The (110) surface of Sc2HfIn [P4/mmm] (9.2 Å film) was studied in r²SCAN+SOC, where its surface energy σ equals 1.28 J/m².

The (11-20) facet of cesium cobalt fluoride CsCoF₃ [P6₃/mmc] (6.2 Å thick film) was studied in DFT-HSE06 (remark: doubtful: the cells may be in different spin or electronic states, so their differences needn't come from the stated change), where its surface energy σ equals 0.17 J/m².

The (100) facet of Co₂Zn₂Ga intermetallic [P4/mbm] (11.8 Å thick film) was studied in DFT-r2SCAN (remark: doubtful), where its surface energy σ equals 1.52 J/m².

Within DFT-PBEsol, the (110) facet of calcium aluminum germanide Ca₃Al₂Ge₄ [C2/m] (15.4 Å thick film) is found to have a surface energy σ of 0.87 J/m².

The (110) facet of MgMnAu₂ intermetallic [P4/mmm] (9.1 Å thick film) was studied in DFT-HSE06 (remark: doubtful: it includes the strain energy of another functional's geometry), where its surface energy σ equals 0.93 J/m².

Within MACE-MPA-0 (machine-learned potential), the (001) facet of Sr₂Ga₃ intermetallic [Cmcm] (10.8 Å thick film) is found to have a surface energy σ of 0.71 J/m².

Within DFT-PBEsol, a (100)-oriented ordered GaP₀.₄Sb₀.₆ surface [Imm2] (8.3 Å thick film) is found to have a surface energy σ of 0.61 J/m².

a (110)-oriented Hf₄CN surface [I4₁md] (5.3 Å thick film) was studied in optB88-vdW (remark: doubtful: it includes the strain energy of another functional's geometry), where its surface energy σ equals 2.58 J/m².